Within r²SCAN+rVV10, AlGa2Sb3 [I-4m2] (absolute temperature 300 K) is found to have a 3rd-order/2nd-order force ratio in percent for thermal displacements with classical statistics of 17, a four-phonon share of heat-carrying phonon scattering in per cent of 23 and a percentage contribution of tunneling to thermal conductivity of 0.00.
calcium metatantalate [Pnma] (absolute temperature 600 K) was studied in r²SCAN, where its 3rd-order/2nd-order force ratio in percent for thermal displacements with classical statistics equals 19, its four-phonon share of heat-carrying phonon scattering in per cent equals 10 and its percentage contribution of tunneling to thermal conductivity equals 24.
Dy3LaS6 [P21/m] (absolute temperature 300 K) was studied in r²SCAN, where its 3rd-order/2nd-order force ratio in percent for thermal displacements with classical statistics equals 17, its four-phonon share of heat-carrying phonon scattering in per cent equals 4 and its percentage contribution of tunneling to thermal conductivity equals 6.
barium aluminum tantalate [Fm-3m] (absolute temperature 300 K) was studied in r²SCAN, where its 3rd-order/2nd-order force ratio in percent for thermal displacements with classical statistics equals 13, its four-phonon share of heat-carrying phonon scattering in per cent equals 4 and its percentage contribution of tunneling to thermal conductivity equals 4.